Calculations on elemental silicon in P4_12_12 with PET-OMat, on slabs that it relaxed and DFT didn't yield a mean surface energy of the equilibrium shape, from slabs that a learned potential alone relaxed of 1.29 J/m², a share of the equilibrium shape on its main form of face, from slabs that a learned potential alone relaxed of 33 %, a flatness of the equilibrium shape, from slabs that a learned potential alone relaxed of 1, an elongation of the equilibrium shape, from slabs that a learned potential alone relaxed of 1.03 and a sphericity of the equilibrium shape, from slabs that a learned potential alone relaxed of 0.98.
With PET-OMat, on slabs that it relaxed and DFT didn't, we obtain for K2LiAlH6 in R-3m a mean surface energy of the equilibrium shape, from slabs that a learned potential alone relaxed of 0.31 J/m², a share of the equilibrium shape on its main form of face, from slabs that a learned potential alone relaxed of 68 %, a flatness of the equilibrium shape, from slabs that a learned potential alone relaxed of 1, an elongation of the equilibrium shape, from slabs that a learned potential alone relaxed of 1.47 and a sphericity of the equilibrium shape, from slabs that a learned potential alone relaxed of 0.89.